Q: What does PBEsol ΔSCF on r²SCAN+rVV10 geometries give for a W atom (in Cl4W; bonded to 4 Cl, and to 4 Pd of the surface) of the adsorbed product of the step WCl5 → WCl4* + Cl* on Pd(111) (clean surface) (coverage 0.95 per nm²) (remark: its lab check passed, but had no case like this; its calibration, in a metal, may not carry over; the product may have lower forms; less sure for a transition metal in a compound)?
A: The core-level W 4f7/2 binding energy (from the Fermi level, calibrated to one measured line) is 32.61 eV.